Calculated properties

formula, case, theory, remark, "core-level Al 2p3/2 binding energy (from the vacuum level of the adsorbate-free surface, calibrated to one measured line) [eV]"
bare α-Al2O3(0001), "surface Al atom (bonded to 3 O, and to C of the adsorbate; 0.6 Å above the adsorbate-free surface's top heavy atom; one of 2 alike) beside reacted AlEt3 (split into C2H5Al (on O) and 2 × C2H5 (on Al)), coverage 0.73 per nm²", HSE06 ΔSCF on r²SCAN+rVV10 geometries, "its lab check passed, but had no case like this; its calibration, in a metal, may not carry over; other products may be lower", 77.38